First-principles data

Compound, Symmetry, System, Theory, Photon energy at which the absorption coefficient reaches 10 μm⁻¹ [eV], Optical reflectivity at a wavelength of 589 nm [%], n at 589 nm, 589 nm extinction coefficient, n at 193 nm, 193 nm extinction coefficient, measured
wadsleyite (Mg2SiO4), Imma, at 10 GPa, r2SCAN, 7.640, 6.325, 1.672, 0.000, 1.882, 0.034, "Mg2SiO4 (β, Imma) at ambient pressure: refractive index = 1.702 (polycrystal, at 589 nm, mean index, very fine-grained pseudo-isotropic sample)"